GGA-PBE gives the (010) MoPt2 surface (Immm, orthorhombic) (t_film = 5.9 Å) a density of states within about 0.2 eV of the Fermi level of 1.325 states/eV per atom.

optB88-vdW predicts that a sheet of WMoTe4 (Pmn21) (4 layers) has a density of states within about 0.2 eV of the Fermi level of 0.262 states/eV per atom.

GGA-PBE predicts that a (001) slab of ScN (approximately 14 Å thick, with Ti on the outermost Sc sites) has a density of states within about 0.2 eV of the Fermi level of 0.325 states/eV per atom, a spin polarisation near the Fermi level of 2.60 % and a largest spin moment on one atom of 0.024 μB.

DFT-LDA gives the (100) YCuCoP2 surface (I-4m2, tetragonal) (t_film = 3.9 Å) (remark: doubtful) a density of states within about 0.2 eV of the Fermi level of 0.412 states/eV per atom.

GGA-PBEsol gives the (11-20) RuPt surface (P-6m2, hexagonal) (t_film = 5.5 Å) a density of states within about 0.2 eV of the Fermi level of 1.658 states/eV per atom.

GGA-PBEsol predicts that the (10-10) NiAs-type IrSn surface (t_film = 3.5 Å) has a density of states within about 0.2 eV of the Fermi level of 1.050 states/eV per atom.

optB88-vdW gives the (001) surface of Al (Fm-3m) (8.0 Å film) (remark: doubtful) a density of states within about 0.2 eV of the Fermi level of 0.497 states/eV per atom.

GGA-PBEsol predicts that a (001) film of CaBi2 (about 9 Å thick, with Ba for the outermost Ca) (remark: doubtful) has a density of states within about 0.2 eV of the Fermi level of 0.442 states/eV per atom.

PBE+D3 predicts that a two-dimensional crystal of CuSnO2 (P4mm, tetragonal) (2L) (remark: doubtful) has a density of states within about 0.2 eV of the Fermi level of 0.328 states/eV per atom.

GGA-PBE predicts that a (101) slab of TiSb2 (approximately 11 Å thick, with Pb on the outermost Sb sites) has a density of states within about 0.2 eV of the Fermi level of 0.644 states/eV per atom.

GGA-PBE gives a (110) slab of Nb (approximately 9 Å thick, with Au on the outermost Nb sites) a density of states within about 0.2 eV of the Fermi level of 0.914 states/eV per atom.

GGA-PBEsol gives the (10-10) surface of RhB (P63/mmc) (5.8 Å film) (remark: doubtful) a density of states within about 0.2 eV of the Fermi level of 0.220 states/eV per atom.

rev-vdW-DF2 predicts that Ta2NbSi6 (C222, orthorhombic) has a density of states within about 0.2 eV of the Fermi level of 0.340 states/eV per atom.

GGA-PBE predicts that the (100) surface of CoCu (C2/m) (4.1 Å film) has a density of states within about 0.2 eV of the Fermi level of 0.961 states/eV per atom, a spin polarisation near the Fermi level of -62.58 % and a largest spin moment on one atom of 1.720 μB.

DFT-LDA predicts that a (001) slab of ZrNi (approximately 8 Å thick, with Si on the outermost Ni sites) has a density of states within about 0.2 eV of the Fermi level of 1.043 states/eV per atom.

GGA-PBE gives the (11-20) δ-WN surface (P-6m2, hexagonal) (t_film = 5.7 Å) a density of states within about 0.2 eV of the Fermi level of 0.310 states/eV per atom.

RPBE predicts that a (110) film of LiIrGa2 (about 8 Å thick, with Mg for the outermost Li) has a density of states within about 0.2 eV of the Fermi level of 0.462 states/eV per atom.

r2SCAN+SOC gives the (100) SnPb2CGe2 surface (I-4m2, tetragonal) (t_film = 8.3 Å) (remark: doubtful) a density of states within about 0.2 eV of the Fermi level of 0.290 states/eV per atom.

GGA-PBEsol gives a (100) film of ThNi (about 14 Å thick, with Hf for the outermost Th) a density of states within about 0.2 eV of the Fermi level of 1.023 states/eV per atom.

DFT-LDA gives the (100) low-temperature Ni3Sn2 surface (t_film = 14.1 Å) a density of states within about 0.2 eV of the Fermi level of 0.715 states/eV per atom.

r2SCAN meta-GGA predicts that the (111) Au surface (t_film = 14.2 Å) has a density of states within about 0.2 eV of the Fermi level of 0.279 states/eV per atom.

GGA-PBE predicts that the (110) TiCrN2 surface (P4/mmm, tetragonal) (t_film = 4.2 Å) has a density of states within about 0.2 eV of the Fermi level of 0.404 states/eV per atom, a spin polarisation near the Fermi level of -5.95 % and a largest spin moment on one atom of 2.254 μB.

GGA-PBE gives the (11-20) RuIr surface (P-6m2, hexagonal) (t_film = 9.6 Å) a density of states within about 0.2 eV of the Fermi level of 1.439 states/eV per atom.

GGA-PBE gives the (001) cubic NbC surface (t_film = 9.0 Å) a density of states within about 0.2 eV of the Fermi level of 0.404 states/eV per atom.